DD-PBE0 on HSE06 geometries predicts that a boron vacancy paired with nitrogen-site carbon (V_B–C_N) in boron nitride (F-43m) (charge 0, spin 1, about C3v symmetry, nucleus: B with 3 N at 1.55 to 1.59 Å and 1 C at 1.56 Å, 3.04 Å from the atom with the most spin, mean of 3 alike) has a ¹¹B Fermi contact term A_iso of 1.53 MHz, a ¹¹B anisotropic hyperfine constant b (A∥ = a + 2b) of 0.54 MHz, a nuclear quadrupole coupling constant of ¹¹B of -1.09 MHz and a Voronoi spin population of the atom of 0.002 electrons.